Crystal, Space group, Method, Result
GeTa4Zn, P4/mcc, DFT-r2SCAN, heat of formation -0.21 eV atom⁻¹
Au11Mg, Cmmm, DFT-r2SCAN, Fermi-level density of states 0.28 per eV per atom
CrGaMgO4, P4122, r²SCAN+U, "ratio of bulk modulus to shear modulus 2.27; longitudinal acoustic velocity 7.85 km s⁻¹; transverse elastic wave velocity v_t 4.14 km s⁻¹; mean acoustic wave velocity 4.63 km s⁻¹; Θ_D 631 K; κ_ph,min 1.9 W/(m·K)"
Cl6Cs2TiTl, P-1, r²SCAN+U+rVV10, volume per atom 31.7 A^3/atom
B6CeCr2, Immm, DFT-r2SCAN, average net Bader charge per Ce atom 1.50 e; average net Bader charge per Cr atom 0.93 e; average net Bader charge per B atom -0.56 e
O3Sb2, Pccn, DFT-r2SCAN, single-crystal elastic constant C44 27.2 GPa; single-crystal elastic constant C55 17.4 GPa; single-crystal elastic constant C66 21.1 GPa
thortveitite-type As2Mg2O7, -, r²SCAN shifted to the HSE06 gap, photon energy at which the direct absorption coefficient reaches 1 μm⁻¹ 5.58 eV; calculated E_onset − E_g 0.06 eV; photon energy at which the direct absorption coefficient reaches 10 μm⁻¹ 6.71 eV; 589 nm absorption coefficient due to k-conserving transitions 0.00 per μm; maximum theoretical PV efficiency for a 0.5-micrometer-thick absorber (direct absorption only) 0.0 %
CrHf2K2S6, C2/m, DFT-r2SCAN, E_hull 0.0 meV per atom; atomisation energy per atom 4.87 eV atom⁻¹; crystal density 4.24 g/cm³; energy of formation including the spin-orbit interaction -1.627 eV atom⁻¹